Relaxed structures from a DFT study of an In vacancy near the interface of Al2O3 on cation-terminated In0.5Ga0.5As(001)

They can include metastable forms and reference structures, such as a clean host or a free molecule. Learned potentials proposed many of the starting structures, and made any amorphous part.

A periodic cell (Al58As48Ga28H2In27O98, charge +3), relaxed in r2SCAN:
261
Lattice="11.849 0 0 0 11.7451 0 0.4268 0.5867 31.418" pbc="T T T"
In 6.664 5.516 0.035
In 0.077 6.489 0.038
Ga 9.039 2.82 0.14
O 7.525 10.36 0.078
In 5.994 0.034 0.35
Ga 8.908 9.098 0.312
H 2.809 2.247 0.368
Ga 2.202 3.611 0.833
Ga 2.886 9.187 0.861
As 4.353 4.855 1.427
As 7.456 1.74 1.623
As 10.418 10.79 1.62
As 7.826 7.257 1.682
As 1.59 7.446 1.895
As 4.443 10.566 2.025
As 10.47 3.707 2.587
As 1.005 3.103 2.922
In 5.831 3.341 3.014
Ga 8.916 0.337 3.084
In 6.19 8.83 3.142
In 11.8 9.16 3.121
Ga 3.266 6.143 3.231
Ga 9.082 5.94 3.402
Ga 3.246 0.07 3.696
As 10.062 2.033 4.446
As 7.659 10.511 4.535
As 1.814 4.679 4.596
As 4.466 1.843 4.704
As 7.412 4.683 4.669
As 10.343 7.631 4.669
As 4.407 7.71 4.693
As 1.532 10.526 4.737
In 11.853 0.555 5.977
In 6.06 0.209 6.092
In 11.919 6.095 6.088
Ga 8.98 9.129 6.125
Ga 3.068 3.261 6.202
Ga 8.76 3.257 6.152
In 5.962 6.237 6.206
Ga 2.982 9.094 6.206
As 10.271 4.661 7.539
As 10.341 10.686 7.479
As 7.556 1.714 7.62
As 1.655 1.804 7.576
As 4.413 4.713 7.642
As 1.648 7.564 7.584
As 7.615 7.689 7.6
As 4.397 10.565 7.575
Ga 3.02 0.29 9.049
Ga 8.981 6.178 9.042
In 11.888 9.134 8.995
Ga 8.971 0.274 9.075
In 5.99 3.22 9.119
In 11.88 3.238 9.084
Ga 3.027 6.15 9.103
In 5.979 9.106 9.106
As 4.375 1.744 10.53
As 10.327 1.728 10.545
As 1.631 4.718 10.534
As 7.63 4.715 10.51
As 4.408 7.586 10.545
As 10.335 7.634 10.505
As 1.65 10.555 10.48
As 7.601 10.567 10.535
Ga 2.994 9.058 11.945
In 11.922 0.242 12.037
In 6.032 0.322 12.02
Ga 3.001 3.236 11.975
Ga 8.979 3.242 11.997
In 6.05 6.153 12.05
Ga 8.939 9.054 12
In 11.918 6.183 12.063
As 4.392 10.505 13.333
As 1.647 1.795 13.44
As 4.416 4.656 13.436
As 7.62 1.826 13.472
As 10.348 4.657 13.513
As 1.653 7.675 13.521
As 10.294 10.49 13.463
As 7.633 7.607 13.553
Ga 3.06 12 14.735
Ga 8.986 0.299 14.884
Ga 3.087 6.159 14.875
In 5.966 9.147 14.915
In 5.954 3.202 15.001
Ga 8.991 6.069 15.041
In 11.896 3.168 15.055
In 11.782 9.011 15.056
As 1.599 10.694 16.203
As 4.513 1.437 16.307
As 1.844 4.623 16.337
As 7.471 10.764 16.311
As 4.455 7.589 16.398
As 10.38 1.552 16.499
As 7.629 4.553 16.509
As 10.362 7.428 16.656
Ga 2.823 9.05 17.485
Ga 8.757 9.118 17.537
Ga 3.108 2.876 17.608
In 6.402 6.463 17.778
Ga 8.878 2.811 17.979
In 0.481 0.46 18.055
In 0.555 6.069 18.057
O 1.475 7.924 18.167
In 6.076 0.381 18.3
O 7.362 8.176 18.402
O 1.618 2.176 18.555
O 7.859 1.492 18.916
O 4.363 3.339 18.922
H 9.641 3.716 18.982
O 2.706 9.989 19.119
O 8.719 10.173 19.168
O 3.444 6.054 19.505
O 4.303 0.703 19.59
O 0.737 4.731 19.71
Al 1.197 8.729 19.699
O 5.68 10.248 19.656
Al 4.631 4.847 19.763
O 6.127 5.837 19.788
Al 7.185 9.317 19.766
O 11.392 9.363 19.836
Al 1.17 3.042 20.028
O 11.666 11.795 19.966
Al 10.173 10.704 20.135
Al 3.973 10.775 20.115
Al 4.383 2.262 20.55
O 11.986 7.173 20.574
Al 8.047 1.494 20.737
O 11.502 2.564 20.782
O 6.299 2.201 20.885
Al 3.199 6.841 20.995
O 2.387 8.351 20.982
O 9.613 0.553 21.125
O 2.617 2.997 21.054
Al 0.546 5.626 21.207
O 7.23 8.247 21.22
O 4.806 4.047 21.359
Al 6.266 6.723 21.352
Al 10.994 8.455 21.405
O 8.593 3.137 21.471
O 9.586 9.704 21.541
Al 11.449 0.906 21.617
O 3.226 10.671 21.818
Al 10.33 3.352 21.887
Al 6.744 3.706 21.878
O 7.374 11.925 21.903
O 2.205 5.695 21.982
O 4.635 6.955 22.016
O 11.014 4.988 22.148
O 4.317 1.275 22.166
O 7.006 5.453 22.35
O 1.272 0.969 22.375
Al 3.129 4.11 22.42
O 9.899 7.458 22.48
Al 8.48 8.613 22.548
O 0.393 9.16 22.508
Al 2.222 9.291 22.476
Al 6.009 1.116 22.555
Al 9.016 11.459 22.783
Al 2.901 12.166 22.801
O 10.893 11.527 23.101
O 11.031 2.381 23.213
O 6.558 2.719 23.337
Al 10.354 6.059 23.437
O 1.645 3.791 23.6
O 4.216 4.783 23.691
O 2.931 8.129 23.662
Al 1.056 2.116 23.758
Al 3.865 6.592 23.773
O 8.535 9.991 23.76
Al 11.873 10.296 23.827
O 8.843 1.158 23.938
O 7.608 7.695 23.884
Al 7.411 5.965 24.015
O 1.845 10.37 24.108
O 9.056 5.179 24.236
O 6.151 0.484 24.347
O 2.809 1.355 24.345
O 11.819 6.404 24.399
Al 7.344 1.78 24.569
Al 1.234 5.136 24.718
Al 10.34 1.638 24.824
O 5.268 6.789 24.831
Al 2.449 9.013 25.115
O 12.114 1.485 25.207
O 6.873 4.814 25.249
Al 8.189 8.939 25.16
O 11.058 9.539 25.2
Al 5.092 4.773 25.252
O 2.694 5.929 25.28
O 6.366 9.567 25.494
O 9.496 7.569 25.596
Al 8.576 4.101 25.695
Al 11.46 7.784 25.683
O 10.244 3.302 25.757
Al 6.018 11.267 25.808
Al 3.67 1.577 25.859
Al 5.436 8.15 25.947
O 4.611 3.137 26.016
O 7.819 2.487 26.077
O 1.303 8.319 26.237
O 1.054 4.34 26.318
O 3.781 8.802 26.251
O 9.771 12.192 26.269
O 4.545 11.917 26.543
Al 10.339 10.463 26.657
Al 0.755 1.037 26.799
O 8.656 9.657 26.793
Al 11.444 3.595 27.035
Al 2.69 5.123 26.99
O 4.602 5.426 26.999
O 11.216 6.51 26.976
Al 9.464 6.577 27.038
O 12.168 11.14 26.967
O 2.376 1.586 27.125
O 6.656 7.514 27.171
O 6.88 12.026 27.197
Al 8.43 1.18 27.321
O 8.798 4.977 27.265
Al 2.689 8.124 27.613
Al 4.876 3.745 27.778
O 11.547 2.013 27.851
O 2.048 6.465 27.994
Al 7.863 8.684 28.112
O 10.965 9.321 28.12
Al 5.686 6.351 28.196
Al 5.35 0.549 28.296
O 3.095 3.879 28.274
Al 12.229 6.094 28.299
O 8.893 2.567 28.531
O 6.366 4.609 28.52
O 9.027 7.365 28.52
O 4.305 7.703 28.451
Al 0.437 10.371 28.507
O 4.868 2.216 28.577
O 11.749 4.433 28.645
Al 8.109 4.145 28.724
O 2.029 9.529 28.713
Al 3.022 2.042 28.765
O 9.073 11.922 28.812
O 6.561 9.649 28.901
Al 10.405 1.35 29.103
O 3.66 11.973 29.105
Al 10.288 8.327 29.447
O 11.616 7.038 29.584
Al 5.342 8.566 29.582
O 11.683 11.701 29.562
Al 7.813 10.925 29.665
O 6.231 7.041 29.845
O 8.866 9.42 29.777
Al 3.068 10.523 29.76
O 6.406 12.088 29.754
O 1.669 2.177 30.018
Al 0.528 3.548 30.042
O 8.466 4.624 30.481
O 10.857 2.56 30.559
O 4.241 9.461 30.611
O 1.153 4.822 31.154
O 10.798 8.6 31.211
In 0.731 0.637 31.289
O 2.171 10.861 31.25

A periodic cell (Al58As48Ga28H2In27O98, charge +3), relaxed in r2SCAN:
261
Lattice="11.849 0 0 0 11.7451 0 0.4268 0.5867 31.418" pbc="T T T"
Ga 9.187 3.103 0.093
O 7.933 10.636 0.077
H 3.272 2.053 0.22
Ga 2.753 3.522 0.238
In 11.47 6.633 0.265
In 6.216 0.133 0.403
Ga 9.092 9.371 0.739
Ga 2.934 9.187 0.842
As 4.455 4.913 1.4
As 7.687 1.876 1.633
As 7.705 7.498 1.704
As 10.363 4.692 1.764
As 1.572 7.493 1.797
As 4.493 10.645 1.926
As 10.668 10.892 1.889
As 0.132 3.179 3.002
In 5.939 3.359 2.983
Ga 3.071 6.079 3.144
Ga 9.088 0.496 3.188
In 6.078 8.944 3.234
Ga 8.954 6.112 3.304
In 0.141 9.123 3.289
Ga 3.383 11.784 3.705
As 1.552 4.598 4.533
As 7.706 10.608 4.548
As 10.453 2.029 4.618
As 4.5 1.894 4.67
As 7.512 4.686 4.657
As 4.354 7.583 4.668
As 10.323 7.659 4.67
As 1.691 10.537 4.831
In 6.103 0.284 6.121
Ga 2.988 3.217 6.142
In 11.917 6.173 6.126
Ga 8.974 9.148 6.131
In 0.09 0.408 6.168
Ga 8.959 3.342 6.153
In 5.992 6.181 6.186
Ga 3.09 9.052 6.251
As 7.664 1.786 7.579
As 4.364 4.694 7.576
As 10.341 4.732 7.624
As 1.678 7.596 7.619
As 7.609 7.683 7.589
As 4.474 10.581 7.595
As 10.34 10.616 7.563
As 1.701 1.79 7.653
Ga 3.086 0.287 9.095
Ga 8.993 0.303 9.095
In 6.009 3.239 9.063
In 11.925 3.251 9.137
Ga 3.05 6.146 9.102
Ga 8.976 6.213 9.08
In 6.024 9.112 9.133
In 11.918 9.119 9.07
As 4.437 1.766 10.538
As 7.614 4.731 10.513
As 4.428 7.592 10.546
As 1.678 10.577 10.516
As 10.349 1.745 10.569
As 1.672 4.737 10.565
As 10.352 7.631 10.55
As 7.636 10.583 10.553
In 6.065 0.332 12.039
Ga 3.046 3.249 11.992
Ga 8.984 3.264 12.004
Ga 3.014 9.059 11.962
Ga 8.974 9.076 12.026
In 11.95 0.273 12.076
In 6.052 6.166 12.078
In 11.94 6.183 12.098
As 4.407 10.523 13.335
As 1.671 1.841 13.465
As 7.639 1.845 13.484
As 4.423 4.671 13.473
As 10.36 4.665 13.529
As 1.677 7.678 13.541
As 10.328 10.505 13.487
As 7.662 7.618 13.555
Ga 3.086 0.288 14.738
Ga 9.003 0.315 14.886
Ga 3.063 6.142 14.927
In 5.994 9.161 14.898
In 5.973 3.216 15.02
In 11.937 3.236 15.104
Ga 9.023 6.09 15.062
In 11.814 9.015 15.079
As 1.629 10.717 16.197
As 4.513 1.473 16.321
As 7.476 10.784 16.297
As 4.508 7.576 16.37
As 10.385 1.591 16.485
As 7.66 4.559 16.518
As 1.784 4.724 16.473
As 10.39 7.448 16.675
Ga 2.909 9.064 17.409
Ga 8.767 9.123 17.494
Ga 3.084 2.912 17.615
In 6.426 6.453 17.791
In 0.444 0.484 18.016
Ga 8.893 2.821 18.002
O 1.533 8.013 18.142
In 6.097 0.394 18.289
In 0.521 6.192 18.309
O 7.384 8.175 18.377
O 1.636 2.129 18.565
O 7.873 1.493 18.918
O 4.353 3.331 18.929
H 9.657 3.718 19.009
O 2.826 10.026 19.086
O 8.766 10.164 19.121
O 3.394 6.026 19.502
O 4.348 0.7 19.589
Al 1.372 8.985 19.591
O 5.749 10.257 19.667
O 0.764 4.624 19.754
Al 4.603 4.838 19.772
O 6.093 5.833 19.782
Al 7.239 9.299 19.758
O 11.516 9.328 19.833
O 11.687 11.754 19.942
Al 1.182 2.954 20.057
Al 10.216 10.633 20.12
Al 4.061 10.786 20.141
O 11.828 6.957 20.469
Al 4.398 2.246 20.561
Al 8.052 1.465 20.74
O 11.5 2.493 20.806
O 6.305 2.189 20.891
O 2.303 8.318 20.947
Al 3.139 6.814 20.99
O 9.614 0.483 21.115
O 2.628 2.926 21.081
Al 0.509 5.51 21.241
O 7.23 8.207 21.193
Al 11.035 8.334 21.334
O 4.789 4.023 21.362
Al 6.237 6.708 21.352
O 9.622 9.546 21.426
O 8.6 3.09 21.489
Al 11.459 0.835 21.616
O 3.228 10.612 21.806
Al 10.331 3.279 21.92
Al 6.743 3.682 21.889
O 7.38 11.916 21.916
O 2.172 5.659 21.996
O 4.591 6.925 21.994
O 4.333 1.206 22.163
O 11.008 4.898 22.219
O 6.972 5.428 22.347
O 1.28 0.912 22.381
Al 3.113 4.069 22.427
O 9.929 7.383 22.481
Al 8.524 8.543 22.495
O 0.374 9.043 22.513
Al 2.193 9.238 22.472
Al 6.017 1.091 22.582
Al 9.01 11.472 22.798
Al 2.91 12.107 22.804
O 10.892 11.445 23.051
O 11.043 2.319 23.24
O 6.553 2.698 23.349
Al 10.334 6.004 23.472
O 1.646 3.738 23.613
O 2.905 8.075 23.647
O 4.191 4.736 23.7
O 8.568 9.949 23.681
Al 1.069 2.056 23.771
Al 3.842 6.543 23.778
O 7.619 7.662 23.838
Al 11.836 10.206 23.805
O 8.858 1.156 23.95
Al 7.345 5.948 24.025
O 1.813 10.307 24.084
O 9.005 5.146 24.236
O 6.181 0.462 24.369
O 2.827 1.275 24.356
O 11.794 6.329 24.454
Al 7.353 1.773 24.587
Al 1.237 5.082 24.745
O 5.274 6.76 24.784
Al 10.353 1.651 24.861
Al 8.185 8.913 25.092
Al 2.418 8.957 25.106
O 12.127 1.459 25.228
O 11.043 9.508 25.216
Al 5.059 4.69 25.259
O 6.837 4.777 25.258
O 2.682 5.902 25.305
O 6.36 9.526 25.405
O 9.489 7.536 25.571
Al 8.571 4.11 25.698
Al 11.427 7.732 25.701
O 10.262 3.319 25.793
Al 6.079 11.215 25.825
Al 3.711 1.467 25.869
Al 5.407 8.136 25.895
O 4.625 3.042 26.015
O 7.842 2.493 26.083
O 1.269 8.275 26.236
O 3.745 8.743 26.24
O 1.084 4.273 26.341
O 9.787 12.209 26.253
Al 10.302 10.462 26.645
O 4.592 11.815 26.552
O 8.605 9.668 26.702
Al 0.769 1.018 26.818
O 4.559 5.329 26.984
O 12.135 11.134 27.003
O 2.416 1.489 27.138
Al 11.457 3.631 27.079
Al 2.65 5.074 27.057
O 11.162 6.515 27.058
Al 9.4 6.609 27.054
O 6.582 7.462 27.105
O 6.953 12.018 27.2
Al 8.475 1.216 27.313
O 8.764 4.992 27.258
Al 2.623 8.058 27.597
Al 4.891 3.64 27.776
O 11.606 2.044 27.883
O 1.947 6.419 28.035
Al 7.662 8.791 28.033
Al 5.631 6.311 28.146
O 10.848 9.376 28.154
O 3.127 3.788 28.345
Al 5.428 12.093 28.329
Al 12.127 6.163 28.448
O 4.189 7.552 28.439
O 4.938 2.081 28.546
O 6.329 4.577 28.525
O 8.881 7.407 28.482
O 6.13 9.707 28.509
Al 12.222 10.358 28.54
O 8.916 2.611 28.557
Al 8.085 4.172 28.709
O 11.8 4.448 28.716
O 1.961 9.486 28.708
Al 3.106 1.889 28.766
O 9.203 11.988 28.767
Al 10.469 1.432 29.141
O 3.723 11.866 29.126
Al 10.033 8.437 29.431
Al 5.218 8.559 29.443
O 8.483 9.438 29.557
O 11.681 11.711 29.612
O 11.41 7.095 29.707
Al 3.027 10.449 29.746
Al 8.044 11.095 29.726
O 6.208 7.103 29.758
O 6.515 12.01 29.83
O 1.761 2.043 30.024
Al 0.688 3.472 30.013
O 8.456 4.738 30.424
O 10.946 2.614 30.587
O 4.188 9.378 30.594
O 1.522 4.573 31.137
O 10.586 8.869 31.137
In 0.764 0.605 31.315
In 7.187 6.299 31.338
O 2.173 10.828 31.254

A periodic cell (Al58As48Ga28H2In27O98, charge +3), relaxed in r2SCAN:
261
Lattice="11.849 0 0 0 11.7451 0 0.4268 0.5867 31.418" pbc="T T T"
In 0.359 0.035 0.044
Ga 9.125 3.141 0.134
O 7.994 10.644 0.138
In 11.431 6.606 0.258
In 6.179 0.01 0.477
Ga 9.084 9.33 0.831
Ga 2.964 9.168 0.914
As 4.383 4.673 1.162
As 7.663 1.814 1.619
As 7.635 7.481 1.715
As 10.3 4.701 1.767
As 1.533 7.47 1.778
As 4.498 10.588 2.034
As 10.652 10.843 1.959
H 2.007 0.925 2.233
As 0.045 3.136 2.958
In 5.879 3.209 2.987
Ga 2.991 5.941 3.007
Ga 9.055 0.463 3.209
Ga 2.967 0.272 3.304
Ga 8.884 6.091 3.296
In 6.043 8.898 3.293
In 0.139 9.078 3.363
As 1.51 4.52 4.477
As 4.388 1.77 4.604
As 10.418 1.988 4.626
As 7.446 4.633 4.616
As 4.289 7.452 4.589
As 7.683 10.568 4.567
As 10.277 7.605 4.669
As 1.728 10.523 4.791
In 0.082 0.324 6.13
In 6.017 0.254 6.062
Ga 2.981 3.153 6.086
Ga 8.902 3.289 6.134
In 11.898 6.115 6.092
Ga 8.95 9.108 6.138
In 5.937 6.124 6.155
Ga 3.05 9.005 6.175
As 7.602 1.729 7.548
As 1.669 1.749 7.617
As 4.322 4.64 7.558
As 10.303 4.687 7.594
As 1.655 7.556 7.581
As 7.563 7.632 7.565
As 4.439 10.519 7.558
As 10.315 10.582 7.561
In 5.98 3.198 9.04
In 11.902 9.077 9.045
Ga 3.055 0.244 9.052
Ga 8.955 0.274 9.07
In 11.897 3.209 9.102
Ga 3.017 6.11 9.072
Ga 8.947 6.176 9.052
In 5.993 9.079 9.106
As 4.405 1.725 10.516
As 10.318 1.716 10.549
As 1.641 4.702 10.543
As 7.587 4.696 10.495
As 4.398 7.56 10.527
As 10.325 7.598 10.529
As 1.655 10.543 10.498
As 7.606 10.549 10.537
Ga 2.997 9.036 11.945
In 11.93 0.249 12.049
In 6.041 0.307 12.017
Ga 3.022 3.219 11.968
Ga 8.963 3.239 11.986
Ga 8.954 9.05 12.005
In 6.03 6.142 12.055
In 11.919 6.156 12.075
As 4.387 10.504 13.332
As 1.649 1.817 13.455
As 7.618 1.821 13.472
As 4.403 4.647 13.46
As 10.341 4.643 13.52
As 7.642 7.595 13.544
As 1.657 7.655 13.527
As 10.308 10.486 13.472
Ga 3.07 0.275 14.733
Ga 8.989 0.3 14.873
Ga 3.05 6.127 14.912
In 5.984 9.148 14.886
In 5.961 3.2 15.007
Ga 9.009 6.074 15.049
In 11.923 3.222 15.092
In 11.803 9.005 15.059
As 1.61 10.71 16.197
As 4.494 1.47 16.328
As 7.463 10.776 16.295
As 4.495 7.568 16.365
As 10.365 1.582 16.486
As 7.644 4.549 16.518
As 1.773 4.714 16.469
As 10.378 7.444 16.667
Ga 2.905 9.067 17.404
Ga 8.763 9.126 17.491
Ga 3.083 2.923 17.628
In 6.422 6.456 17.784
In 0.442 0.5 18.01
Ga 8.879 2.824 18
O 1.534 8.015 18.154
In 6.091 0.406 18.282
In 0.505 6.199 18.286
O 7.381 8.177 18.383
O 1.627 2.145 18.582
O 7.849 1.515 18.945
O 4.351 3.345 18.952
H 9.656 3.699 19.022
O 2.825 10.046 19.085
O 8.766 10.175 19.125
O 3.386 6.037 19.517
O 4.362 0.725 19.63
Al 1.37 9.003 19.587
Al 7.233 9.314 19.748
O 5.743 10.271 19.671
O 0.743 4.65 19.766
Al 4.601 4.857 19.785
O 6.095 5.844 19.793
O 11.521 9.362 19.843
O 11.692 11.785 19.955
Al 1.177 2.982 20.066
Al 10.213 10.664 20.121
Al 4.057 10.807 20.144
O 11.828 6.994 20.489
Al 4.388 2.271 20.586
Al 8.044 1.502 20.76
O 6.298 2.238 20.94
O 11.513 2.519 20.858
O 2.307 8.352 20.949
Al 3.123 6.836 20.992
O 9.615 0.52 21.129
O 2.623 2.956 21.087
Al 0.49 5.54 21.247
O 7.226 8.237 21.198
Al 6.242 6.732 21.348
Al 11.039 8.373 21.344
O 4.771 4.065 21.393
O 9.631 9.59 21.437
O 8.604 3.122 21.531
Al 11.485 0.849 21.62
O 3.234 10.662 21.813
Al 6.758 3.723 21.928
Al 10.339 3.297 21.968
O 2.159 5.69 22.022
O 4.588 6.932 21.99
O 7.381 11.976 21.959
O 4.316 1.268 22.226
O 10.998 4.929 22.252
O 1.295 0.946 22.439
Al 3.125 4.093 22.427
O 6.952 5.472 22.387
O 9.912 7.422 22.472
Al 8.518 8.589 22.494
O 0.383 9.074 22.536
Al 2.207 9.288 22.46
Al 6.009 1.148 22.614
Al 9.023 11.522 22.81
Al 2.917 12.125 22.876
O 10.911 11.491 23.06
O 11.063 2.372 23.31
O 6.555 2.755 23.401
Al 10.283 6.053 23.476
O 1.659 3.758 23.606
O 2.98 8.172 23.626
Al 3.882 6.599 23.747
O 8.582 9.997 23.681
Al 1.075 2.087 23.819
O 4.178 4.747 23.758
Al 11.849 10.252 23.814
O 7.623 7.717 23.851
O 8.887 1.191 23.983
Al 7.271 6.019 24.076
O 1.828 10.368 24.083
O 8.961 5.207 24.266
O 6.178 0.518 24.399
O 11.758 6.385 24.437
O 2.834 1.282 24.46
Al 7.379 1.802 24.608
Al 1.199 5.148 24.622
O 5.3 6.815 24.774
Al 10.373 1.711 24.914
O 2.609 6.09 25.134
Al 2.44 9.006 25.089
Al 8.201 8.97 25.091
O 11.057 9.585 25.242
O 12.165 1.579 25.33
Al 5.072 4.583 25.276
O 6.814 4.814 25.315
O 6.373 9.577 25.393
O 9.505 7.6 25.565
Al 8.578 4.164 25.721
Al 11.427 7.798 25.695
O 10.292 3.398 25.813
Al 6.087 11.254 25.837
Al 5.411 8.201 25.875
Al 3.723 1.463 25.983
O 7.873 2.538 26.094
O 4.632 3.031 26.122
O 1.277 8.346 26.227
O 3.748 8.785 26.248
O 9.821 0.528 26.294
O 1.175 4.384 26.297
O 4.583 11.776 26.6
O 8.607 9.728 26.699
Al 10.311 10.522 26.676
Al 2.607 5.431 26.781
Al 0.832 1.088 26.907
Al 11.532 3.682 27.049
O 4.412 5.29 27.006
O 11.18 6.578 27.046
Al 9.414 6.668 27.048
O 6.545 7.512 27.1
O 12.189 11.204 27.053
O 6.983 12.041 27.194
Al 8.485 1.264 27.345
O 2.467 1.63 27.314
O 8.769 5.057 27.268
Al 2.61 8.188 27.623
O 11.659 2.124 27.945
Al 4.937 3.625 27.898
O 1.939 6.508 28.002
Al 7.631 8.868 28.02
Al 5.605 6.36 28.14
O 10.835 9.472 28.194
O 8.867 7.485 28.448
O 4.16 7.577 28.445
O 6.028 9.784 28.446
Al 5.49 11.972 28.372
O 5.001 1.997 28.525
O 6.335 4.641 28.48
Al 12.119 6.211 28.455
O 8.909 2.654 28.561
Al 12.213 10.442 28.603
Al 8.103 4.227 28.716
O 11.817 4.49 28.657
O 1.949 9.541 28.745
O 9.254 12.037 28.794
Al 3.214 1.821 28.985
O 3.481 3.822 29.085
Al 10.494 1.493 29.182
O 3.764 11.841 29.246
Al 9.998 8.489 29.439
Al 5.202 8.599 29.437
O 8.425 9.492 29.538
O 11.385 7.147 29.685
O 6.213 7.157 29.727
O 11.738 11.804 29.677
Al 3.01 10.44 29.844
Al 8.139 11.162 29.806
O 6.574 11.988 29.864
Al 0.615 3.49 30.008
O 1.815 2.114 30.204
O 8.421 4.77 30.427
O 10.912 2.68 30.596
O 4.171 9.345 30.625
Ga 3.214 4.518 30.789
O 1.432 4.768 30.934
O 10.535 8.87 31.145
O 2.168 10.818 31.336
In 7.083 6.283 31.365
